Calculated properties

[r2SCAN] Er(SeO3)Cl (space group Pnma): frequency of the highest phonon mode = 912 cm-1, highest longitudinal-optic mode frequency at the Brillouin zone centre = 912 cm-1, mean phonon frequency = 308 cm-1, Debye temperature θD from the average phonon frequency = 591 K, width of the largest phonon bandgap = 96 cm-1, zero-point vibrational energy (ZPVE) = 57.2 meV per atom
[r2SCAN+rVV10] GeSbSe (space group Pnna), at 600 K: median free path ℓ of the phonons that carry heat = 27 nm, median vg of heat-carrying phonons = 1.4 km/s, thermal-conductivity-weighted median phonon lifetime = 15 ps
[HSE06] monoclinic Rb2Se2O7 (space group C2/c): high-frequency dielectric constant = 2.41, optical refractive index = 1.55, double refraction = 0.054, normal-incidence reflectivity from ε∞ = 0.047, electronic dipole polarizability = 15.3 Å³ per formula unit
[r2SCAN] monoclinic BaAs2O6 (space group C2/c), evaluated at temperature T = 300 K: lattice thermal conductivity along the a axis within a single 100 nm grain = 2.9 W m-1 K-1, intragranular κ_lat along the b axis (grain size 100 nm) = 2.3 W m-1 K-1, κL ∥ c (within one 100 nm grain) = 4.8 W m-1 K-1